First-principles data

Calculations on Ir_Ru at the (10-11) CTB in hexagonal ruthenium (Ru) [#194] with PBEsol on r2SCAN geometries (remark: not checked against measurements) yield an E_seg at the tighter in-plane site of the fault, negative for binding of 0.004 eV and a segregation energy at the lowest-energy site near the fault (negative = bound) of -0.003 eV.

Calculations on N substituting for C at the (0001) single Shockley-type stacking fault, (3,1) in Zhdanov notation, in hexagonal silicon carbide (SiC) [#186] (4H polytype, Zhdanov numbers counted towards the Si face, charge +1) with PBEsol on rescaled r2SCAN geometries (VASP) (remark: not checked against measurements; uncertain by about 0.005 eV from the potential step across the fault) yield a segregation energy (on the site nearest the fault plane, negative if bound, from the bulk's hexagonal site, from the side of the polar fault on which the guest's energy is lower) of 0.111 eV and a segregation energy (on the lowest site near the fault, negative if bound, from the bulk's hexagonal site, from the side of the polar fault on which the guest's energy is lower) of 0.001 eV.